compound & space group & theory & mean bond length at the Pt site for 12-fold coordination [Å] & mean bond length at the Pd site for 12-fold coordination [Å] \\
\hline
CoPdPtNi & Pm & DFT-PBEsol & 2.618 & 2.631 \\